| Compound | Space group | System | Theory | Remark | Electron affinity [eV] | observed |
|---|---|---|---|---|---|---|
| Ge2Sc2S5 | P-3m1 | sheet, 2 layers | rev-vdW-DF2 | - | 5.23 | - |
| LiMgAs | F-43m | (110) surface, 6.6 Å film | r2SCAN | - | 3.08 | - |
| InGaO3 | R-3 | (0001)-oriented surface, 9.4 Å film | vdW-DF-C09 | - | 4.61 | - |
| ordered Cd0.5Hg0.5Se0.5Te0.5 | P3m1 | (11-20)-oriented surface, 6.7 Å film | LDA | - | 4.50 | - |
| Pb3SnO4 | Pm | sheet, 1 layer | r2SCAN | doubtful | 2.54 | - |
| NiPtO4 | P2/m | isolated sheet, 2 layers | PBE | - | 6.84 | - |
| stishovite (silicon dioxide) | - | (110)-oriented surface, 5.9 Å film | PBE | - | 4.10 | SiO2 (phase not stated): electron affinity 0.9 eV |
| indium gallium zinc oxide | R3m | (11-20)-oriented surface, 5.0 Å film | LDA | - | 5.10 | - |
| alpha-germanium monotelluride | R3m | (11-20)-oriented surface, 10.4 Å film | PBEsol | - | 4.26 | GeTe (R3m): electron affinity 4.2 eV (2e+20 carriers per cm³, from Al-Al2O3-GeTe junction, tunnelling) |
| InScZnO4 | R3m | (11-20) surface, 3.4 Å film | PBEsol | - | 3.61 | - |
| CdPbSTe | R3m | (11-20) surface, 8.4 Å film | HSE06@PBE | - | 3.50 | - |
| tetragonal hafnium dioxide | - | (100)-oriented surface, 3.6 Å film | AM05 | - | 2.07 | HfO2 (phase not stated): electron affinity 2.7 eV |
| AlGa3Te2SeS | - | sheet | revPBE+D3 | doubtful | 3.65 | - |
| NaSnN | P6_3mc | (11-20)-oriented surface, 10.0 Å film | PBEsol | - | 2.76 | - |
| Sb2SSeTe | R3m | sheet, 2 layers | HSE06 | doubtful | 5.64 | - |
| scandium orthoaluminate | R3c | (11-20)-oriented surface, 7.5 Å film | PBE | - | 2.61 | - |
| wurtzite AlN | P63mc | (10-10) surface, 13.5 Å film | PBE | - | 2.98 | AlN (P63mc): electron affinity 1.9 eV |
| ordered InSe0.5S0.5 | Cm | isolated sheet, 2 layers | PBE+D3(BJ) | doubtful | 4.52 | - |
| 3R-tungsten disulphide | R3m | isolated sheet, 2 layers | rev-vdW-DF2 | doubtful | 4.13 | - |
| BaAg2TiS4 | I222 | (010)-oriented surface, 7.0 Å film | r2SCAN | - | 4.33 | - |
| GaAlNAs | R3m | (11-20)-oriented surface, 5.3 Å film | PW91 | - | 4.27 | - |
| disodium telluride | - | (110) slab, about 8 Å thick, with K for the outermost Na | PBE+D3(BJ) | - | 1.77 | - |
| calcium carbodiimide | R-3m | (11-20)-oriented surface, 5.6 Å film | LDA | - | 1.47 | - |
| AgLiCl2 | R-3m | (10-10)-oriented surface, 6.4 Å film | HSE03 | - | 4.29 | - |